First-principles data

ordered Sn0.1875Si0.3125Ge0.5 (space group R3m), neutral Sn monovacancy (site 1 of 3), 48-atom cell by WC -> density of states N(E) averaged over approximately EF ± 0.4 eV 0.155 states/eV per atom
C38-type AlMnGe, substitutional Sn impurity at the Ge site, 25% Sn by r²SCAN -> density of states N(E) averaged over approximately EF ± 0.4 eV 0.404 states/eV per atom, spin polarisation near the Fermi level 17.34 %, total spin magnetic moment of the cell 9.822 Bohr magnetons, highest spin magnetic moment among all atomic sites 2.749 Bohr magnetons
CuCoO3 (space group R-3) by r2SCAN+rVV10 -> density of states N(E) averaged over approximately EF ± 0.4 eV 0.782 states/eV per atom
Cu3Mg5Au6 (space group Amm2) by optB88-vdW -> density of states N(E) averaged over approximately EF ± 0.4 eV 0.287 states/eV per atom
Au2Ag3In2 (space group C2/m), Pd substituting for Ag (next to 5 Ag, 4 Au and 3 In), 1 in 12 by r2SCAN+SOC -> density of states N(E) averaged over approximately EF ± 0.4 eV 0.263 states/eV per atom
In3AgY3Ge2 (space group P31m), neutral In monovacancy, 27-atom cell by HSE -> density of states N(E) averaged over approximately EF ± 0.4 eV 0.404 states/eV per atom
NiPt2Cr (space group I-4m2), substitutional Fe impurity at the Ni site, 1 in 8 by N12 -> density of states N(E) averaged over approximately EF ± 0.4 eV 1.172 states/eV per atom, spin polarisation near the Fermi level -3.34 %, total spin magnetic moment of the cell 3.485 Bohr magnetons, highest spin magnetic moment among all atomic sites 2.517 Bohr magnetons
VNbC (space group C2/m), neutral vanadium on the Nb site, 36-atom cell by optPBE-vdW -> density of states N(E) averaged over approximately EF ± 0.4 eV 0.638 states/eV per atom
CoNbHfSi2 (space group C2/m), substitutional Ge impurity at the Si site (next to 3 Co, 4 Hf, 1 Nb and 1 Si), 1 in 12 by r2SCAN+SOC -> density of states N(E) averaged over approximately EF ± 0.4 eV 0.546 states/eV per atom
Zr4AuGaN2 (space group P-6m2), neutral Ga-on-Zr antisite (site 1 of 2), 32-atom cell by SG4 -> density of states N(E) averaged over approximately EF ± 0.4 eV 0.483 states/eV per atom
Ni4LaB (space group P6/mmm) by HSE12s -> density of states N(E) averaged over approximately EF ± 0.4 eV 0.340 states/eV per atom
Rh6SrSbAs3 (space group P-6m2), neutral Sr interstitial, 33-atom cell by HISS -> density of states N(E) averaged over approximately EF ± 0.4 eV 0.335 states/eV per atom